HfBa$_{2}$S$_{4}$ [P2$_{1}$/m] was studied in r2SCAN+rVV10, where its shear modulus μ equals 10.5 GPa, its modulus of elasticity equals 28.4 GPa, its Poisson's ratio equals 0.35, its density equals 4.64 g/cm³, its bulk modulus (K) equals 30.7 GPa and its universal anisotropy equals 10.